orthorhombic ScPtAl(001) surface in Pnma, 15.0 Å thick film
functional: r²SCAN
average nearest-neighbor distance: 2.569 angstrom
distance between the top and bottom atomic planes of the slab: 13.71 angstrom
shortest interatomic distance: 2.484 angstrom

MgZn2SSe2 in P3m1, (11-20) surface, 6.0 Å film
functional: HSE06
average nearest-neighbor distance: 2.377 angstrom
distance between the top and bottom atomic planes of the slab: 4.497 angstrom
shortest interatomic distance: 2.277 angstrom

monoclinic InGaS2(010) surface in C2/c, 11.9 Å thick film
functional: r²SCAN
average nearest-neighbor distance: 2.455 angstrom
distance between the top and bottom atomic planes of the slab: 10.28 angstrom
shortest interatomic distance: 2.255 angstrom

CoCu6Al in R-3m, (11-20) surface, 8.0 Å film
functional: PBEsol
average nearest-neighbor distance: 2.436 angstrom
distance between the top and bottom atomic planes of the slab: 6.286 angstrom
shortest interatomic distance: 2.402 angstrom

orthorhombic Ga2AlP2Sb(100) surface in Imm2, 8.0 Å thick film
functional: HSE06
average nearest-neighbor distance: 2.392 angstrom
distance between the top and bottom atomic planes of the slab: 6.955 angstrom
shortest interatomic distance: 2.327 angstrom

tetragonal FeNi2(001) surface in I4_1/amd, 10.5 Å thick film
functional: r²SCAN
average nearest-neighbor distance: 2.451 angstrom
distance between the top and bottom atomic planes of the slab: 8.853 angstrom
shortest interatomic distance: 2.418 angstrom

HfZr4CN4 in Imm2, (010) surface, 6.8 Å film
functional: r²SCAN
average nearest-neighbor distance: 2.227 angstrom
distance between the top and bottom atomic planes of the slab: 4.748 angstrom
shortest interatomic distance: 2.136 angstrom

Ni3B in Cmcm, (100) surface, 5.4 Å film
functional: r²SCAN
average nearest-neighbor distance: 1.951 angstrom
distance between the top and bottom atomic planes of the slab: 4.152 angstrom
shortest interatomic distance: 1.919 angstrom

NbRh in P21/m, (010) surface, 9.1 Å film
functional: r²SCAN
average nearest-neighbor distance: 2.610 angstrom
distance between the top and bottom atomic planes of the slab: 6.816 angstrom
shortest interatomic distance: 2.606 angstrom

monoclinic Ag4CuAl3(110) surface in P2/m, 7.4 Å thick film
functional: r²SCAN
average nearest-neighbor distance: 2.606 angstrom
distance between the top and bottom atomic planes of the slab: 5.096 angstrom
shortest interatomic distance: 2.566 angstrom

trigonal V2W7(10-10) surface in P-3m1, 11.4 Å thick film
functional: r²SCAN
average nearest-neighbor distance: 2.602 angstrom
distance between the top and bottom atomic planes of the slab: 9.934 angstrom
shortest interatomic distance: 2.462 angstrom

rhombohedral La4InGa3(11-20) surface in R-3m, 5.3 Å thick film
functional: r²SCAN
average nearest-neighbor distance: 3.221 angstrom
shortest interatomic distance: 3.181 angstrom